orthorhombic ZrTi3Si4 (Cmc21) / DFT-r2SCAN / calculated band gap 0.00 eV
rhombohedral ScInO3 (R3c), -4.5% (0001) biaxial strain, out-of-plane dimension fixed / DFT-PBE / calculated band gap 3.25 eV